Computed values

| formula | system | functional | remark | quadrupole coupling C_Q of ¹⁷O [MHz] |
|---|---|---|---|---|
| InGaZnO4 (amorphous, quench rate = 270 K/ps) | O atom (bonded to 3 In and 1 Ga; to 2 In and 1 Ga without the defect; 2.76 Å from the defect) at an O vacancy holding two H (charge 0; as two H on metals; the missing O was bonded to 2 In, 1 Ga and 1 Zn; nearest metals Ga at 1.8 Å, In at 2.2 Å, In at 2.3 Å, Zn at 2.3 Å and In at 3.6 Å) | LAK on r2SCAN geometries | such values missed their lab check; a learned potential made the glass | 2.40 |